Calculated properties

Calculations on Ga₄Al₃In₃P₄Sb₆ (Cm) with optPBE-vdW yield a computed bandgap of 0.0 eV.
With DFT (PBEsol), we obtain for the (100) face of Nb₆NiCu (I4/mmm) (9.3 Å film) a DOS near EF (about ±0.2 eV) of 1.031 states/eV per atom.
With DFT (PBEsol), we obtain for SrLaCuSe₃ (P2₁/m) (remark: without LO-TO splitting) a highest optical phonon frequency at Γ of 193 cm⁻¹.
With rev-vdW-DF2, we obtain for the (001) face of Mg₈AuAl₂ (Immm) (14.3 Å film) (remark: doubtful) a DOS near EF (about ±0.2 eV) of 0.389 states/eV per atom.